First-principles data

HSE06 with spin-orbit coupling predicts that GaGeSe (space group P6_3mc) has an E_g(HSE06) − E_g(HSE06+SOC) of 0.10 eV.